ordered ZnS0.5Se0.5 [No. 115] was studied in PBE, where its calculated smallest direct gap equals 1.474 eV.